According to r²SCAN with a full core hole, an O atom (neighbours Ga at 1.87 Å (which has 4 O), Ga at 1.87 Å (4 O), Ga at 1.92 Å (4 O)) in amorphous Ga-Zn oxide (Ga:Zn = 5:1) (defect-free, quenched sample 8, 1 eV broadening, energy scale calibrated to ZnO's measured peak) (remark: such values missed their lab check; a learned potential made the glass) has an onset of the O K-edge absorption (where the cross-section reaches 0.25 Mb) of 533.57 eV, a centroid of the O K-edge absorption (over 528 to 548 eV) of 538.53 eV and a peak energy of the O K-edge absorption (the only peak) of 535.3 eV. According to LAK with a full core hole on r²SCAN geometries, an O atom (neighbours Ga at 1.81 Å (which has 4 O), In at 2.07 Å (5 O), In at 2.13 Å (6 O); 3.73 Å from the defect) at an O vacancy (charge 0; the missing O was bonded to 2 In, 1 Ga and 1 Zn; nearest metals Ga at 1.5 Å, In at 2.1 Å, In at 2.6 Å, Zn at 2.9 Å and Zn at 3.0 Å) in amorphous In-Ga-Zn-O (In:Ga:Zn = 3:2:1) (broadened by 1 eV, energy scale aligned to the experimental peak of ZnO) (remark: such values missed their lab check; a learned potential made the glass) has an onset of the O K-edge absorption (where the cross-section reaches 0.25 Mb) of 531.58 eV, a centroid of the O K-edge absorption (over 528 to 548 eV) of 538.84 eV, a peak energy of the O K-edge absorption (1st of 2 peaks) of 535.2 eV and a peak energy of the O K-edge absorption (2nd of 2 peaks) of 540.5 eV. At the r²SCAN with half a core hole level, an O atom (neighbours Ga at 1.87 Å (which has 5 O), Zn at 1.87 Å (3 O), Zn at 1.93 Å (4 O)) in a-Ga-Zn-O (cation ratio Ga:Zn = 2:1) (defect-free quenched configuration #2, spectral broadening 1 eV, measured ZnO peak used as the energy calibration standard) (remark: such values missed their lab check; a learned potential made the glass) shows an onset of the O K-edge absorption (where the cross-section reaches 0.25 Mb) of 531.75 eV, a centroid of the O K-edge absorption (over 528 to 548 eV) of 539.20 eV, a peak energy of the O K-edge absorption (1st of 5 peaks) of 534.6 eV, a peak energy of the O K-edge absorption (2nd of 5 peaks) of 536.6 eV, a peak energy of the O K-edge absorption (3rd of 5 peaks) of 540.9 eV and a peak energy of the O K-edge absorption (4th of 5 peaks) of 544.9 eV. According to r²SCAN with a full core hole, an O atom (neighbours Zn at 2.09 Å (which has 4 O), In at 2.11 Å (5 O), In at 2.19 Å (6 O), In at 2.22 Å (5 O); 2.65 Å from the defect) at an O vacancy (charge 0; the missing O was bonded to 2 In and 1 Ga; nearest metals Ga at 1.7 Å, In at 2.0 Å, In at 2.5 Å, Zn at 2.9 Å and In at 3.0 Å) in amorphous InGaZnO4 generated with a cooling rate of 270 K/ps (broadened by 1 eV, energy scale aligned to the experimental peak of ZnO) (remark: such values missed their lab check; a learned potential made the glass) has an onset of the O K-edge absorption (where the cross-section reaches 0.25 Mb) of 531.26 eV, a centroid of the O K-edge absorption (over 528 to 548 eV) of 538.08 eV, a peak energy of the O K-edge absorption (1st of 3 peaks) of 533.7 eV, a peak energy of the O K-edge absorption (2nd of 3 peaks) of 535.5 eV and a peak energy of the O K-edge absorption (3rd of 3 peaks) of 539.9 eV. According to r²SCAN with a full core hole, an O atom (of a hydroxyl; neighbours Ga at 1.88 Å (which has 4 O), In at 2.14 Å (6 O); H at 0.973 Å; 0.97 Å from the defect) at interstitial H (charge +1; as a hydroxyl; nearest metals Ga at 2.4 Å, Ga at 2.6 Å, In at 2.7 Å, Ga at 2.9 Å and Ga at 3.6 Å) in a-In-Ga-O (cation ratio In:Ga = 1:5) (broadened by 1 eV, energy scale aligned to the experimental peak of ZnO) (remark: such values missed their lab check; a learned potential made the glass) has an onset of the O K-edge absorption (where the cross-section reaches 0.25 Mb) of 534.27 eV, a centroid of the O K-edge absorption (over 528 to 548 eV) of 539.52 eV, a peak energy of the O K-edge absorption (1st of 2 peaks) of 536.4 eV and a peak energy of the O K-edge absorption (2nd of 2 peaks) of 539.5 eV. At the r²SCAN with half a core hole level, an O atom (neighbours Ga at 1.82 Å (which has 4 O), Zn at 1.99 Å (4 O), Zn at 2.04 Å (5 O), Zn at 2.23 Å (5 O)) in amorphous In-Ga-Zn-O (In:Ga:Zn = 2:1:3) (defect-free quenched configuration #5, spectral broadening 1 eV, measured ZnO peak used as the energy calibration standard) (remark: such values missed their lab check; a learned potential made the glass) shows an onset of the O K-edge absorption (where the cross-section reaches 0.25 Mb) of 532.54 eV, a centroid of the O K-edge absorption (over 528 to 548 eV) of 538.76 eV, a peak energy of the O K-edge absorption (1st of 3 peaks) of 535.0 eV, a peak energy of the O K-edge absorption (2nd of 3 peaks) of 536.9 eV and a peak energy of the O K-edge absorption (3rd of 3 peaks) of 545.0 eV.